Computed values

Formula & Symmetry & Case & Method & Result \\
\hline
zinc-blende InP & - & defect pair of Si replacing In and a vacant In site, q = -2 & r2SCAN & QTAIM charge of a single P atom 4.2 Å away from the defect centre -1.03 e; In Bader charge (mean of 4 atoms, 5.4 Å from defect centre) 0.79 e; QTAIM charge of a single In atom 6.1 Å away from the defect centre 0.79 e \\
zinc-blende GaP & F-43m & defect pair of Te replacing P and a vacant P site, charge 0, atom: P with 4 Ga at 2.34 to 2.36 Å, 3.9 Å from the defect & r2SCAN & QTAIM atomic charge of P in the ground state -0.80 e; change in P Bader charge relative to the perfect crystal 0.00 e \\